Computed values

Formula	Symmetry	Case	Functional	Remark	Result
orthorhombic potassium palladium sulfide K2PdS2	Immm	Cu substituting for Pd (Cu_Pd), on 1 of 7 sublattice sites	r²SCAN+rVV10	-	net spin moment of the cell 1 μB; largest spin moment on one atom 0.385 μB
trigonal intermetallic Ag2Zn7	P-31m	neutral Ag vacancy (V_Ag), supercell of 27 atoms	LDA	-	density of states within about 0.4 eV of the Fermi level 0.305 states/eV per atom
cubic intermetallic Au3In4	I-43d	-	PBEsol	doubtful	density of states within about 0.4 eV of the Fermi level 0.295 states/eV per atom
rhombohedral Ga4InAsSb4	R3m	neutral native Ga interstitial (Ga_i), pure-element reservoirs, 30-atom supercell	PBEsol	-	formation energy 1.37 eV
orthorhombic yttrium scandium nitride YScN2	Pmm2	neutral Sc on the Y site (Sc_Y) (site 3 of 4), supercell of 32 atoms	HSE06	-	computed widest gap near the Fermi level 1.052 eV; computed gap between filled and empty levels 1.052 eV
EuTiO3Cl	C2/m	(110) surface, 10.7 Å film	HSE06	doubtful: it includes the strain energy of another functional's geometry	surface energy 0.70 J/m²
V2Co2Au	P4/mbm	-	PBEsol	-	density of states within about 0.4 eV of the Fermi level 0.977 states/eV per atom
rhombohedral intermetallic Ag2CuAl2	R-3m	(10-11) surface plane, 9.9 Å thick	PBEsol	doubtful: the reference from which the result counts may be unsound	surface energy 1.13 J/m²